Relaxed structures from a DFT study of the step N-H* + Si(nPr)(OMe)3 → N-Si(nPr)(OMe)2* + MeOH on β-Si3N4(0001) with 6.0 NH2 and 6.0 NH per nm²

They can include metastable forms, forms that only their symmetry keeps from distorting, and reference structures, such as a clean host or a free molecule. Many lattices were held, and may come from another functional. Learned potentials proposed many of the starting structures, and made any amorphous part.

A slab (5 C, 57 H, 69 N, 2 O and 46 Si atoms), relaxed in r2SCAN+rVV10 with the first 60 atoms held:
179
Lattice="13.1581 0 0 -6.5791 11.3953 0 0 0 23" pbc="T T F"
H 10.907 0.976 4.75
H 6.859 1.361 4.75
H 1.971 1.461 4.75
H 4.328 4.775 4.75
H 0.28 5.159 4.75
H 8.55 5.26 4.75
H -2.251 8.573 4.75
H 6.859 8.958 4.75
H 1.971 9.058 4.75
H 4.546 1.866 5.11
H -0.657 2.727 5.11
H 9.268 3.005 5.109
H -2.033 5.664 5.11
H 5.922 6.525 5.11
H 2.69 6.803 5.109
H 4.546 9.463 5.11
H -0.657 10.323 5.11
H -3.89 10.602 5.109
N 8.772 0 5.947
Si 10.487 0.212 5.947
Si 7.731 1.378 5.947
Si 1.52 2.207 5.947
N -0.203 2.392 5.947
N 4.609 2.426 5.947
N 8.752 2.779 5.947
N 2.193 3.798 5.947
Si 3.908 4.011 5.947
Si 1.152 5.177 5.947
Si 8.099 6.006 5.947
N -1.97 6.225 5.947
N 6.376 6.19 5.947
N 2.173 6.577 5.947
N -4.386 7.597 5.947
Si -2.672 7.809 5.947
Si 7.731 8.975 5.947
Si 1.52 9.804 5.947
N -0.203 9.989 5.947
N 4.609 10.023 5.947
N -4.406 10.375 5.947
N 4.386 0 7.399
N 10.985 1.02 7.399
N 1.97 1.372 7.399
N 6.782 1.406 7.399
Si 5.059 1.591 7.399
Si -1.152 2.42 7.399
Si 9.251 3.586 7.399
N -2.193 3.798 7.399
N 4.406 4.818 7.399
N 0.203 5.205 7.399
N 8.549 5.171 7.399
Si -1.52 5.39 7.399
Si 5.427 6.218 7.399
Si 2.672 7.384 7.399
N 4.386 7.597 7.399
N -2.173 8.617 7.399
N 1.97 8.969 7.399
N 6.782 9.003 7.399
Si 5.059 9.188 7.399
Si -1.152 10.017 7.399
Si -3.908 11.183 7.399
N -0.218 2.394 8.844
N 4.616 2.414 8.844
N 8.761 2.791 8.844
N -1.961 6.211 8.845
N 6.36 6.19 8.845
N 2.182 6.591 8.846
Si -2.665 7.797 8.849
N -0.219 9.988 8.844
N 4.615 10.008 8.846
N -4.401 10.39 8.844
Si 10.492 0.2 8.851
Si 7.739 1.389 8.851
Si 1.506 2.209 8.851
N 2.192 3.8 8.88
Si 3.913 3.998 8.851
Si 1.158 5.19 8.852
Si 8.085 6.006 8.851
N -4.386 7.597 8.879
Si 7.738 8.987 8.85
Si 1.505 9.802 8.856
N 2.193 11.392 8.876
N 10.992 1.002 10.301
N 1.953 1.379 10.305
N 6.795 1.423 10.303
Si 5.078 1.588 10.305
Si -1.162 2.407 10.307
Si 9.247 3.601 10.307
N 4.412 4.799 10.306
N 0.217 5.224 10.308
N 8.532 5.174 10.304
Si -1.505 5.386 10.307
Si 5.417 6.204 10.306
Si 2.667 7.399 10.308
N -2.168 8.602 10.301
N 1.942 8.967 10.319
N 6.793 9.015 10.304
Si 5.074 9.183 10.306
Si -1.167 10.01 10.301
Si -3.913 11.202 10.303
N 4.383 0.004 10.391
N -2.192 3.798 10.398
N 4.386 7.595 10.403
N -0.156 2.417 11.687
N 4.578 2.45 11.694
N 8.75 2.731 11.69
N 6.422 6.216 11.688
N -2.021 6.252 11.688
N 2.191 6.515 11.7
N -0.168 10.034 11.684
N 4.56 10.05 11.687
N -4.404 10.324 11.684
Si 10.474 0.232 11.765
Si 7.724 1.365 11.767
Si 1.538 2.207 11.769
Si 3.904 4.016 11.767
Si 1.146 5.152 11.768
Si 8.117 6.006 11.766
Si -2.685 7.827 11.76
Si 7.727 8.962 11.762
Si 1.524 9.824 11.775
N 8.771 0.003 11.895
N 2.2 3.796 11.928
N 8.77 7.596 11.924
H 2.989 6.392 12.33
H 4.168 1.817 12.381
H 9.508 2.672 12.373
H -0.5 3.082 12.38
H -2.46 5.62 12.36
H 6.088 6.902 12.367
H 4.176 9.421 12.39
H -3.646 10.274 12.366
H -0.505 10.723 12.359
H 1.862 7.946 13.011
N 10.891 1.123 13.181
N 6.753 1.263 13.192
N 2.104 1.378 13.176
N 4.336 4.935 13.168
N 0.137 5.082 13.166
N 8.684 5.181 13.174
N -2.249 8.744 13.157
N 6.73 8.898 13.174
N 1.973 8.95 13.201
H 1.793 0.426 13.312
H 11.871 1.315 13.339
H 8.388 4.224 13.312
H 5.318 5.134 13.307
H -0.564 5.806 13.253
H -1.267 8.962 13.262
H 6.083 9.665 13.308
H 6.107 2.013 13.392
H 10.441 0.718 13.995
H 7.287 0.988 14.009
H 2.036 1.916 14.03
H 3.892 4.63 14.025
H 0.633 4.947 14.038
H 8.634 5.718 14.029
H -2.637 8.385 14.02
H 7.242 8.699 14.025
H 4.327 7.67 14.279
H -0.432 7.373 14.801
Si 1.932 9.308 14.864
O 2.502 10.854 15.042
C 4.248 8.053 15.303
H -0.425 9.846 15.267
H 4.821 8.986 15.37
O 2.894 8.255 15.684
C 0.299 9.169 15.746
C -0.273 7.751 15.818
H 4.69 7.321 15.985
H -2.326 8.363 16.191
C 9.217 0.022 16.342
H 9.91 0.866 16.28
H 0.468 7.086 16.275
H -2.002 6.666 16.587
C -1.579 7.674 16.601
H 8.254 0.39 16.713
H 0.433 9.554 16.768
H 3.035 10.689 17.058
H -1.423 7.96 17.646

A slab (5 C, 57 H, 69 N, 2 O and 46 Si atoms), relaxed in rev-vdW-DF2 with the first 60 atoms held:
179
Lattice="13.1581 0 0 -6.5791 11.3953 0 0 0 23" pbc="T T F"
H 10.907 0.976 4.75
H 6.859 1.361 4.75
H 1.971 1.461 4.75
H 4.328 4.775 4.75
H 0.28 5.159 4.75
H 8.55 5.26 4.75
H -2.251 8.573 4.75
H 6.859 8.958 4.75
H 1.971 9.058 4.75
H 4.546 1.866 5.11
H -0.657 2.727 5.11
H 9.268 3.005 5.109
H -2.033 5.664 5.11
H 5.922 6.525 5.11
H 2.69 6.803 5.109
H 4.546 9.463 5.11
H -0.657 10.323 5.11
H -3.89 10.602 5.109
N 8.772 0 5.947
Si 10.487 0.212 5.947
Si 7.731 1.378 5.947
Si 1.52 2.207 5.947
N -0.203 2.392 5.947
N 4.609 2.426 5.947
N 8.752 2.779 5.947
N 2.193 3.798 5.947
Si 3.908 4.011 5.947
Si 1.152 5.177 5.947
Si 8.099 6.006 5.947
N -1.97 6.225 5.947
N 6.376 6.19 5.947
N 2.173 6.577 5.947
N -4.386 7.597 5.947
Si -2.672 7.809 5.947
Si 7.731 8.975 5.947
Si 1.52 9.804 5.947
N -0.203 9.989 5.947
N 4.609 10.023 5.947
N -4.406 10.375 5.947
N 4.386 0 7.399
N 10.985 1.02 7.399
N 1.97 1.372 7.399
N 6.782 1.406 7.399
Si 5.059 1.591 7.399
Si -1.152 2.42 7.399
Si 9.251 3.586 7.399
N -2.193 3.798 7.399
N 4.406 4.818 7.399
N 0.203 5.205 7.399
N 8.549 5.171 7.399
Si -1.52 5.39 7.399
Si 5.427 6.218 7.399
Si 2.672 7.384 7.399
N 4.386 7.597 7.399
N -2.173 8.617 7.399
N 1.97 8.969 7.399
N 6.782 9.003 7.399
Si 5.059 9.188 7.399
Si -1.152 10.017 7.399
Si -3.908 11.183 7.399
Si 10.494 0.207 8.866
Si 7.732 1.388 8.867
Si 1.51 2.204 8.867
N -0.218 2.396 8.856
N 4.614 2.413 8.857
N 8.763 2.79 8.857
N 2.192 3.801 8.899
Si 3.916 4.005 8.867
Si 1.151 5.189 8.868
Si 8.09 6.001 8.867
N -1.963 6.211 8.857
N 6.36 6.192 8.857
N 2.183 6.59 8.859
N -4.386 7.597 8.898
Si -2.662 7.804 8.865
Si 7.731 8.986 8.866
Si 1.51 9.796 8.873
N -0.218 9.99 8.856
N 4.612 10.007 8.857
N -4.399 10.389 8.856
N 2.193 11.392 8.895
N 10.999 1.001 10.329
N 1.95 1.375 10.333
N 6.794 1.43 10.332
Si 5.071 1.595 10.331
Si -1.152 2.41 10.332
Si 9.245 3.591 10.334
N 4.417 4.797 10.335
N 0.216 5.23 10.337
N 8.527 5.171 10.334
Si -1.512 5.393 10.334
Si 5.426 6.207 10.332
Si 2.664 7.389 10.336
N -2.163 8.6 10.329
N 6.791 9.021 10.332
Si 5.066 9.189 10.331
Si -1.157 10.013 10.328
Si -3.915 11.192 10.329
N 4.384 0.004 10.414
N -2.191 3.799 10.423
N 4.385 7.595 10.427
N 1.936 8.962 10.35
N -0.161 2.418 11.735
N 4.578 2.443 11.743
N 8.756 2.735 11.74
N -2.02 6.249 11.738
N 6.416 6.219 11.737
N -0.174 10.038 11.735
N 4.558 10.044 11.734
N -4.401 10.328 11.731
Si 10.48 0.239 11.808
Si 7.716 1.369 11.811
Si 1.54 2.198 11.813
Si 3.91 4.021 11.811
Si 1.138 5.153 11.813
Si 8.119 5.999 11.811
N 2.195 6.518 11.752
Si -2.682 7.835 11.803
Si 7.718 8.965 11.804
Si 1.527 9.818 11.821
N 8.771 0.006 11.94
N 2.2 3.795 11.976
N 8.768 7.597 11.971
H 4.139 1.801 12.421
H 9.535 2.655 12.414
H -0.498 3.112 12.42
H -2.486 5.609 12.402
H 3.011 6.375 12.373
H 6.091 6.936 12.405
H 4.139 9.406 12.424
H -3.619 10.253 12.403
H -0.502 10.759 12.397
H 1.893 7.929 13.061
N 10.889 1.144 13.232
N 6.735 1.251 13.244
N 2.125 1.368 13.227
N 4.334 4.957 13.219
N 0.118 5.063 13.218
N 8.705 5.174 13.227
N -2.261 8.776 13.202
N 6.71 8.886 13.223
H -0.594 5.788 13.308
N 1.995 8.944 13.256
H -1.274 9.014 13.307
H 1.824 0.402 13.357
H 11.876 1.347 13.389
H 6.073 2 13.441
H 8.419 4.205 13.363
H 5.324 5.167 13.352
H 6.048 9.653 13.354
H 10.439 0.724 14.052
H 7.282 0.985 14.068
H 2.041 1.909 14.09
H 3.896 4.634 14.084
H 0.624 4.925 14.094
H 8.641 5.717 14.089
H -2.656 8.417 14.073
H 7.234 8.698 14.08
H 4.36 7.644 14.396
H -0.439 7.362 14.839
Si 1.932 9.307 14.93
O 2.499 10.872 15.113
H -0.443 9.845 15.323
C 4.258 8.027 15.426
H 4.849 8.959 15.514
O 2.892 8.248 15.773
C 0.283 9.161 15.806
C -0.285 7.736 15.867
H 4.673 7.282 16.123
H -2.357 8.332 16.233
H 9.869 0.924 16.346
H 0.463 7.066 16.327
C 9.206 0.047 16.417
H -2.015 6.623 16.623
C -1.598 7.644 16.645
H 8.226 0.381 16.804
H 0.414 9.543 16.838
H 3.064 10.725 17.135
H -1.451 7.926 17.701

A slab (5 C, 57 H, 69 N, 2 O and 46 Si atoms), relaxed in PBEsol with the first 60 atoms held:
179
Lattice="13.1581 0 0 -6.5791 11.3953 0 0 0 23" pbc="T T F"
H 10.907 0.976 4.75
H 6.859 1.361 4.75
H 1.971 1.461 4.75
H 4.328 4.775 4.75
H 0.28 5.159 4.75
H 8.55 5.26 4.75
H -2.251 8.573 4.75
H 6.859 8.958 4.75
H 1.971 9.058 4.75
H 4.546 1.866 5.11
H -0.657 2.727 5.11
H 9.268 3.005 5.109
H -2.033 5.664 5.11
H 5.922 6.525 5.11
H 2.69 6.803 5.109
H 4.546 9.463 5.11
H -0.657 10.323 5.11
H -3.89 10.602 5.109
N 8.772 0 5.947
Si 10.487 0.212 5.947
Si 7.731 1.378 5.947
Si 1.52 2.207 5.947
N -0.203 2.392 5.947
N 4.609 2.426 5.947
N 8.752 2.779 5.947
N 2.193 3.798 5.947
Si 3.908 4.011 5.947
Si 1.152 5.177 5.947
Si 8.099 6.006 5.947
N -1.97 6.225 5.947
N 6.376 6.19 5.947
N 2.173 6.577 5.947
N -4.386 7.597 5.947
Si -2.672 7.809 5.947
Si 7.731 8.975 5.947
Si 1.52 9.804 5.947
N -0.203 9.989 5.947
N 4.609 10.023 5.947
N -4.406 10.375 5.947
N 4.386 0 7.399
N 10.985 1.02 7.399
N 1.97 1.372 7.399
N 6.782 1.406 7.399
Si 5.059 1.591 7.399
Si -1.152 2.42 7.399
Si 9.251 3.586 7.399
N -2.193 3.798 7.399
N 4.406 4.818 7.399
N 0.203 5.205 7.399
N 8.549 5.171 7.399
Si -1.52 5.39 7.399
Si 5.427 6.218 7.399
Si 2.672 7.384 7.399
N 4.386 7.597 7.399
N -2.173 8.617 7.399
N 1.97 8.969 7.399
N 6.782 9.003 7.399
Si 5.059 9.188 7.399
Si -1.152 10.017 7.399
Si -3.908 11.183 7.399
Si 10.492 0.208 8.859
Si 7.732 1.387 8.86
Si 1.511 2.204 8.861
N -0.215 2.399 8.851
N 4.609 2.415 8.85
N 8.764 2.785 8.85
N 2.192 3.8 8.898
Si 3.914 4.006 8.86
Si 1.151 5.187 8.862
Si 8.091 6.002 8.861
N -1.968 6.212 8.851
N 6.363 6.195 8.851
N 2.184 6.586 8.854
N -4.386 7.597 8.898
Si -2.663 7.804 8.86
Si 7.732 8.985 8.859
Si 1.511 9.797 8.867
N -0.215 9.992 8.851
N 4.608 10.009 8.85
N -4.398 10.385 8.85
N 2.192 11.393 8.893
N 11.006 1.003 10.315
N 1.947 1.367 10.32
N 6.785 1.435 10.316
Si 5.062 1.596 10.323
Si -1.149 2.415 10.325
Si 9.248 3.585 10.324
N 4.423 4.803 10.32
N 0.208 5.237 10.324
N 8.526 5.161 10.319
Si -1.519 5.392 10.324
Si 5.429 6.214 10.322
Si 2.667 7.384 10.326
N -2.155 8.603 10.317
N 1.937 8.956 10.336
N 6.785 9.027 10.317
Si 5.06 9.19 10.32
Si -1.154 10.017 10.32
Si -3.912 11.187 10.321
N 4.384 0.003 10.408
N -2.192 3.798 10.413
N 4.385 7.596 10.417
N -0.159 2.434 11.728
N 4.555 2.442 11.73
N 8.768 2.718 11.727
N -2.042 6.24 11.725
N 6.421 6.239 11.725
N 2.201 6.517 11.745
N -0.168 10.05 11.725
N 4.543 10.042 11.721
N -4.386 10.313 11.723
Si 10.473 0.241 11.783
Si 7.714 1.362 11.783
Si 1.542 2.205 11.789
Si 3.902 4.027 11.785
Si 1.136 5.156 11.792
Si 8.122 6.002 11.786
Si -2.686 7.833 11.781
Si 7.718 8.959 11.781
Si 1.531 9.816 11.799
N 8.769 0.003 11.921
N 2.196 3.8 11.96
N 8.768 7.597 11.958
H 3.036 6.32 12.339
H -0.448 10.834 12.349
H 4.033 1.808 12.368
H 9.577 2.566 12.364
H -0.452 3.193 12.375
H -2.584 5.609 12.351
H 6.142 7.019 12.353
H 4.052 9.407 12.372
H -3.573 10.165 12.355
H 1.951 7.914 12.989
N -2.247 8.797 13.15
H 1.923 0.352 13.198
N 6.7 1.234 13.18
N 10.875 1.171 13.183
N 2.156 1.35 13.165
H 8.506 4.148 13.2
N 4.34 4.996 13.156
N 0.082 5.06 13.16
N 8.732 5.147 13.162
H 5.326 5.275 13.191
H -0.683 5.744 13.159
N 2.029 8.933 13.212
N 6.674 8.869 13.163
H -1.266 9.101 13.159
H 5.953 9.596 13.208
H 11.857 1.433 13.292
H 5.977 1.946 13.3
H 10.463 0.746 14.023
H 7.215 1.025 14.038
H 2.022 1.816 14.062
H 3.99 4.663 14.056
H 0.544 4.992 14.067
H 8.618 5.616 14.06
H -2.55 8.432 14.054
H 7.162 8.751 14.053
H 4.397 7.584 14.441
H -0.438 7.345 14.851
Si 1.952 9.289 14.885
O 2.544 10.84 15.08
H -0.421 9.836 15.228
C 4.253 8.006 15.453
H 4.839 8.943 15.524
O 2.884 8.225 15.745
C 0.299 9.17 15.746
C -0.271 7.758 15.864
H 4.654 7.29 16.191
H -2.337 8.365 16.223
H 0.483 7.102 16.337
H 9.907 0.854 16.358
C 2.653 11.376 16.39
H -1.983 6.681 16.705
C -1.567 7.703 16.661
H 8.251 0.32 16.773
H 0.424 9.6 16.761
H 3.069 10.64 17.105
H -1.408 8.046 17.699
